DFT results

Ag substituting for Al at the Σ3 (111)[1-10] symmetric tilt grain boundary in NiAl with the CsCl structure, 1 solute atom per 0.57 nm²
functional: RPBE
remark: not checked against measurements
impurity segregation energy at the most favourable site with respect to a substitutional lattice site in bulk NiAl (negative = exothermic): -0.35 eV

Ga single atom on defective free-standing 1H-MoTe2 monolayer with one missing Mo atom, adsorbed state, relaxed
functional: r²SCAN+rVV10
remark: this method missed its lab check
absolute out-of-plane displacement from the sheet mid-plane: 3.68 Å